Calculated properties

## Rb2PbSe2O8 (R-3m)
WC results
remark: doubtful: it includes the strain energy of another functional's geometry
ΔE<sub>f</sub>: -1.21 eV per atom

## V<sub>3</sub>Al (P4/mmm), -2.4% (100) biaxial strain
r2SCAN-L results
mean density of states in a window of roughly ±0.2 eV centred on E<sub>F</sub>: 0.846 states/eV per atom
average band velocity magnitude at E<sub>F</sub>: 2.460 10⁵ m/s
energy difference ΔE with respect to the unstrained lattice: 13.05 meV/atom
average in-plane stress (tensile positive): -5.947 GPa

## Sn<sub>3</sub>Pb (Pm-3m)
PET-OMAD-S (machine-learned potential) results
mean atomic volume: 27.3 Å^3/atom

## Sr<sub>3</sub>Ca<sub>2</sub>Bi<sub>2</sub>O<sub>2</sub> (P-4m2)
MACE-MPA-0 (machine-learned potential) results
θ<sub>D</sub> from elastic constants: 237.4 K